{"formula": "Sr2Pd4SnSb3", "sg": "P-4m2", "case": "neutral Sr interstitial, 30-atom cell", "xc": "hybrid DFT (HSE06)", "DOS near EF (about ±0.4 eV) [states/eV per atom]": 0.361}
{"formula": "AlC₂Zr₃ MAX phase", "xc": "HISS", "DOS near EF (about ±0.4 eV) [states/eV per atom]": 0.205}
{"formula": "SrCaPd₂Ag₂ intermetallic", "sg": "Imm2", "xc": "AM05", "DOS near EF (about ±0.4 eV) [states/eV per atom]": 0.339}
{"formula": "Ba₅InAl₅ intermetallic", "sg": "P-6m2", "xc": "r2SCAN+SOC", "DOS near EF (about ±0.4 eV) [states/eV per atom]": 0.615}